Computed values

According to PET-OMat-S (machine-learned potential), ZnSnH6 (Imma) has a Voigt–Reuss–Hill shear modulus of 18.29 GPa, an aggregate Young's modulus Y (VRH) of 43.59 GPa, a Poisson's ratio (Voigt–Reuss–Hill average) of 0.192, a speed of sound (longitudinal, polycrystalline) of 4.250 km s⁻¹, a polycrystalline transverse sound velocity of 2.625 km s⁻¹ and a θD from the mean sound velocity of 350.5 K.
At the PBE+U level, CsFePO4 (Pna2_1, orthorhombic) shows a cell volume per atom of 18.1 Å³ per atom.
According to PET-OMat-S (machine-learned potential), Pb7S5Te2 (C2/m, monoclinic) (uniaxially strained by -1.5% along [010]) has a cell volume per atom of 29.2 Å³ per atom.
According to LDA, TaOS (Pmn21) (at 6 GPa) has a cell volume per atom of 14.3 Å³ per atom.